Calculated properties

## Cs4Mg2Pb2AsP3 [Fmm2, No. 42]
DFT-r2SCAN results
average DOS within approximately ±0.4 eV of the Fermi level: 0.192 states/eV per atom
mixing enthalpy with respect to P-4m2 Cs2MgPbP2 and P-4m2 Cs2MgPbAs2: -0.010 meV/atom

## Ge5Si2C9 [Pm], neutral Ge interstitial, 32-atom cell
GFN1-xTB (tight binding) results
average DOS within approximately ±0.4 eV of the Fermi level: 0.208 states/eV per atom

## (1 0 0) CeNi2Ge2 surface [I4/mmm, No. 139], 4.1 Å film
PBEsol+SOC results
average DOS within approximately ±0.2 eV of the Fermi level: 2.096 states/eV per atom
highest spin magnetic moment among all atomic sites: 0.508 μ_B
magnitude of the largest atomic orbital magnetic moment: 0.408 μ_B

## TiTaMo2 [P4/mmm, No. 123], Sc on the Ta site (Sc_Ta), 1 in 8
DFT-r2SCAN results
average DOS within approximately ±0.4 eV of the Fermi level: 1.241 states/eV per atom